Simulation summary

r2SCAN predicts that a (110) film of Au5Ag (about 8 Å thick ({210} on the underlying cubic axes), with Ni for the outermost Au) has a largest single-site spin moment (m_max) of 0.933 μ_B.

BLYP predicts that CrZrO3 (Pnma) (remark: not the ground state) has a largest single-site spin moment (m_max) of 3.542 μ_B.

PBEsol gives N substituting for O (site 2 of 2) in Sc2ZnSnO6 (R3) (16.7% N) (remark: doubtful) a largest single-site spin moment (m_max) of 0.499 μ_B.

r2SCAN+rVV10 predicts that Cu4MnCdSn2S8 (Amm2) has a largest single-site spin moment (m_max) of 4.161 μ_B and an enthalpy of mixing ΔH_mix from the I-42m end members Cu2MnSnS4 and Cu2CdSnS4 of 1.560 meV/atom.

r2SCAN predicts that the (100) surface plane of VNbO4 (vanadium niobium oxide) (No. 119) (5.8 Å film) has a largest single-site spin moment (m_max) of 1.664 μ_B.

PBEsol+U gives the ilmenite NiO3Ti(0001) surface (9.2 Å film) a largest single-site spin moment (m_max) of 1.725 μ_B.

PBEsol+D3(BJ) predicts that a Zn-on-Al substitution (Zn(Al)) (6-fold site) in Al2Ga2O8Si (No. 8) (1 in 4) has a largest single-site spin moment (m_max) of 0.195 μ_B.

RPBE predicts that the neutral Si vacancy (V(Si)) (site 4 of 5) in Ge4Si5Sn3 (No. 156) (36-atom cell) has a largest single-site spin moment (m_max) of 0.000 μ_B.